First-principles data

the TiPdGe (11-20) surface (space group P6_3mc) (8.4 Å film) was studied in WC, where its electron work function equals 4.2 eV.
Within DFT-r2SCAN, the SrRuRhSi2 (100) surface (space group I-4m2) (6.2 Å film) is found to have a density of states N(E) averaged over approximately E_F ± 0.2 eV of 0.559 states/eV per atom.